Simulation summary

1. amorphous InGaZnO4 of low density (5.53 g/cm³), Ga atom (bonded to 4 O; 3.81 Å from the defect) at interstitial H (charge +1; as a hydroxyl; nearest metals Zn at 2.5 Å, Ga at 2.5 Å, Zn at 2.5 Å, Ga at 2.7 Å and Zn at 3.0 Å): HSE06 on r2SCAN geometries (remark: such values missed their lab check; a learned potential made the glass) C_Q(⁷¹Ga) -12.3 MHz
2. α-quartz SiO2, interstitial nitrogen, charge-state-specific ground-state geometry: HSE06 (remark: the supercell may bias an open shell's anisotropy; a doubtful electronic state; not checked against measurements) (+1/0) charge transition level above the VBM at -1.5% hydrostatic volume change 2.300 eV, (+1/0) charge transition level above the VBM at +1.5% hydrostatic volume change 2.281 eV, ε(+1/0) − E_VBM at -2% biaxial (001) strain 2.334 eV, ε(+1/0) − E_VBM at +2% biaxial (001) strain 2.247 eV, (+1/0) charge transition level above the VBM at -1% strain under uniaxial stress along [100], most favorable defect orientation 2.294 eV, (+1/0) charge transition level above the VBM at +1% strain under uniaxial stress along [100], most favorable defect orientation 2.266 eV